Computed values

- La-Cu-Au-In compound La$_3$CuAu$_2$In$_3$ (P$\bar{6}$2m, No. 189): r2SCAN meta-GGA mean Bader basin volume V$_{Bader}$ of La 23.0 Å³, mean Bader basin volume V$_{Bader}$ of Cu 18.6 Å³, mean Bader basin volume V$_{Bader}$ of Au 29.5 Å³, mean Bader basin volume V$_{Bader}$ of In 25.7 Å³